DFT results

Compound & Space group & Case & Functional & Remark & Specific surface energy [J/m^2] \\
\hline
vanadium nitride (VN) & P6$_{3}$/mmc, #194 & (10$\bar{1}$0) face & DFT-r2SCAN & - & 2.5 \\
fct FePt (1 0 0) surface & - & - & DFT-r2SCAN & - & 2.3 \\
MnAl3N4 & P-4m2 & (101) surface & DFT-r2SCAN & - & 2.1 \\
Na$_{6}$Cd$_{2}$O$_{2}$(O$_{2}$)$_{3}$ (10$\bar{1}$1) surface & R3m, #160 & - & DFT-r2SCAN & - & 0.7 \\
NaTi(CN$_{2}$)$_{2}$ (21$\bar{3}$4) surface & R$\bar{3}$m, #166 & - & DFT-r2SCAN & - & 0.5 \\
iron cobalt antimonide (Fe$_{2}$CoSb$_{3}$) & P6$_{3}$/mmc, #194 & (10$\bar{1}$6) face & DFT-r2SCAN & - & 1.0 \\
CoNiGaAs & Pmn21 & (120) surface & DFT-r2SCAN & - & 1.5 \\
chromium iridium oxide (CrIrO$_{5}$) & C2, #5 & (2 0 1) face & DFT-r2SCAN & - & 0.7 \\
TlCd$_{3}$O(OH)$_{4}$F$_{3}$ (0 1 $\bar{2}$) surface & P1, #1 & - & r2SCAN+rVV10 & - & 0.7 \\
Tl$_{2}$RaGeTe$_{4}$ (3 1 0) surface & I$\bar{4}$2m, #121 & - & DFT-r2SCAN & - & 0.2 \\
RbBe(BF4)F2 & Pm & (010) surface & DFT-r2SCAN & perhaps lowered by a distortion & 0.2 \\
mercury manganese telluride (HgMnTe) & P4/nmm, #129 & (1 0 3) face & DFT-r2SCAN & perhaps lowered by a distortion & 0.2 \\
FeZn intermetallic & P4/mmm, #123 & (1 0 0) face & DFT-r2SCAN & - & 2.0 \\
HfNbMn4Al2 & P4/mmm & (110) surface & DFT-r2SCAN & - & 1.9 \\
sodium silver fluoride (NaAgF$_{4}$) & I4/mcm, #140 & (1 1 2) face & DFT-r2SCAN & - & 0.3 \\
lithium mercury telluride (Li$_{2}$HgTe$_{2}$) & I$\bar{4}$2d, #122 & (1 1 0) face & r2SCAN+rVV10 & - & 0.3 \\